Calculated properties

Formula & System & Method & Remark & Result \\
\hline
amorphous HfO2 with 6.7 OH per nm² & reaction O-H* + HfCp(NMe2)3 → O-Hf(C5H5)(NMe2)2* + HNMe2 (HfCp(NMe2)3 = (cyclopentadienyl)tris(dimethylamido)hafnium) at a full inhibitor layer of butyltrihydroxysilane (bound by Si(nBu)(OH)3 + OH* → SiC4H11O3* + H2O; 4.2 per nm²), 1.19 nm² cell & optB88-vdW//r2SCAN+rVV10 & not checked against measurements; from a constrained structure, not a true saddle; one patch of a glass that a learned potential made; the reference layer relaxed to a lower form & transition-state energy (relative to the separated reactants) 6.23 eV; activation barrier (from the adsorbed state) 7.33 eV; shift of the transition-state energy by the inhibitor (inhibited less uninhibited surface, each at its best site) 7.97 eV \\
methylated amorphous SiO$_2$ with 2.8 Si-CH$_3$/nm² and 1.4 OH/nm² (model of SiOCH) & reaction O-H* + Ru(acac)3 → O-Ru(acac)2* + Hacac (Ru(acac)3 = tris(acetylacetonato)ruthenium) at a full inhibitor layer of bis(dimethylamino)dimethylsilane (bound by SiMe2(NMe2)2 + H* → SiC4H12N* + C2H7N; 0.7 per nm²), 1.45 nm² cell & HSE06-D3(BJ)//r2SCAN+rVV10 & not checked against measurements; one patch of a glass that a learned potential made; the slab may have a lower form & transition-state energy (relative to the separated reactants) 1.51 eV; reaction energy (from the separated reactants to the adsorbed products) 0.97 eV; reaction energy (from the separated reactants to the separated products) 1.48 eV \\
amorphous Si$_3$N$_4$ film surface with NH$_2$ and NH site densities of 4.3 and 4.3 nm⁻², respectively & reaction MeSO3H → O3SMe* + H* (by O-H scission, opening one of the surface's Si-N bonds; MeSO3H = methanesulfonic acid), 1.16 nm² cell & rev-vdW-DF2//r2SCAN+rVV10 & r2SCAN+rVV10 missed its lab check on barriers; a higher saddle may lie on the way; its edge-sharing tetrahedra may be unusually reactive; one patch of a glass that a learned potential made; the slab has a lower form & transition-state energy (relative to the separated reactants) -1.11 eV; largest barrier from a minimum on the path itself 0.38 eV \\
clean Mo(110) & reaction [C4H9S]* + Mo(PhEt)2 → [C4H9S]Mo(PhEt)* + PhEt (Mo(PhEt)2 = bis(ethylbenzene)molybdenum) at a full inhibitor layer of butanethiol (bound by BuSH → C4H9S* + ½ H2; 5.9 per nm²), 1.54 nm² cell & r2SCAN+rVV10 & not checked against measurements; a structure isn't fully relaxed; from a constrained structure, not a true saddle; its electronic state is in doubt & transition-state energy (relative to the separated reactants) 7.73 eV \\
non-crystalline Al$_2$O$_3$ with 7.2 surface OH groups per square nanometer & reaction [C6H5N]H* + Ru(EtCp)2 → [C6H5N]Ru(EtCp)* + EtCpH (Ru(EtCp)2 = bis(ethylcyclopentadienyl)ruthenium) at a full inhibitor layer of aniline (bound by aniline + OH* → C6H6N* + H2O; 4.5 per nm²), less one molecule per cell,, 1.11 nm² cell & ωB97M-V//r2SCAN+rVV10 & not checked against measurements; a higher saddle may lie on the way; one patch of a glass that a learned potential made; the slab has a lower form & transition-state energy (relative to the separated reactants) 3.28 eV \\
bare Ru(0001) & reaction Ru(chd)(CO)3 → Ru(chd)(CO)3* (between the inhibitors; Ru(chd)(CO)3 = tricarbonyl(1,3-cyclohexadiene)ruthenium) at a full inhibitor layer of (dimethylamino)trimethylsilane (bound by SiMe3(NMe2) → SiC5H14N* + ½ H2; 1.9 per nm²), 1.57 nm² cell & rev-vdW-DF2//r2SCAN+rVV10 & not checked against measurements; the inhibitors move aside, over an unknown barrier; the top may be a constrained point on the way into the layer & transition-state energy (relative to the separated reactants) -0.22 eV; activation barrier (from the adsorbed state) 0.14 eV \\
borophosphosilicate glass with a 3:2:14 molar ratio of boron to phosphorus to silicon (model composition Si$_{28}$B$_6$P$_4$O$_{75}$) & reaction P-O + NH3 → P-NH2 + H-O of one molecule with one P-O bond, lowest found in a search over such bonds & r2SCAN+rVV10 & barely checked against measurements; the glass is a bond-switching model; probably about 0.2 eV too low, to judge by coupled cluster on molecules & transition-state energy (relative to the free gas and the empty glass) 0.96 eV \\
bare (100) face of TiN & reaction RuCp2 → C10H9Ru* + H* (by C-H scission, with the H going to the surface's N; RuCp2 = bis(cyclopentadienyl)ruthenium) at a full inhibitor layer of trimethoxy(propyl)silane (bound by Si(nPr)(OMe)3 → SiC5H13O2* + CH3O*; 1.7 per nm²), less one molecule per cell,, 1.78 nm² cell & r2SCAN+rVV10 & not checked against measurements & transition-state energy (relative to the separated reactants) 0.13 eV; activation barrier (from the adsorbed state) 1.07 eV; shift of the transition-state energy by the inhibitor (inhibited less uninhibited surface, each at its best site) -0.11 eV; reaction energy (from the separated reactants to the adsorbed products) -0.12 eV \\
clean W(110) & reaction HfCl4 → HfCl3* + Cl* at a full inhibitor layer of bis(dimethylamino)dimethylsilane (bound by SiMe2(NMe2)2 → SiC4H12N* + C2H6N*; 1.3 per nm²), 1.48 nm² cell & rev-vdW-DF2//r2SCAN+rVV10 & not checked against measurements; the inhibitors move aside, over an unknown barrier; the top may be a constrained point on the way into the layer & transition-state energy (relative to the separated reactants) -0.11 eV; shift of the transition-state energy by the inhibitor (inhibited less uninhibited surface, each at its best site) 2.51 eV \\
bare Cu(111) & reaction HfCl4 → HfCl3* + Cl* at a full inhibitor layer of butyl(dimethylamino)dimethylsilane (bound by SiMe2(nBu)(NMe2) → SiC8H20N* + ½ H2; 1.3 per nm²), less one molecule per cell,, 1.48 nm² cell & optB88-vdW//r2SCAN+rVV10 & not checked against measurements & transition-state energy (relative to the separated reactants) -1.06 eV; activation barrier (from the adsorbed state) 0.12 eV; shift of the transition-state energy by the inhibitor (inhibited less uninhibited surface, each at its best site) -0.35 eV; reaction energy (from the separated reactants to the adsorbed products) -1.12 eV \\
Cu$_2$O(100) with bridging OH at an areal density of 5.6/nm², standing in for copper's native oxide & reaction [C6H6N]* + MoCl5 → Cl* + [C6H6N]MoCl4 at a full inhibitor layer of aniline (bound by aniline + OH* → C6H6N* + H2O; 4.2 per nm²), 1.43 nm² cell & r2SCAN+rVV10 & not checked against measurements; a surface atom is drawn up, over an unknown barrier; from a constrained structure, not a true saddle; its electronic state is in doubt & transition-state energy (relative to the separated reactants) 0.96 eV \\